DFT results

We ran HSE on orthorhombic Ba₂HOBr (Cmme) and found that its calculated band gap is 4.45 eV.

When rhombohedral RbSnF₃ (R3m) is calculated with HSE, the calculated band gap is 4.48 eV.

We ran HSE on rhombohedral barium samarium tantalate (R3̄) (remark: 4f levels left out) and found that its calculated band gap is 5.10 eV.

We ran DD-RSH-CAM with spin-orbit coupling on rhombohedral ordered NaI₀.₅Br₀.₅ (R3̄m) and found that its calculated band gap is 5.63 eV.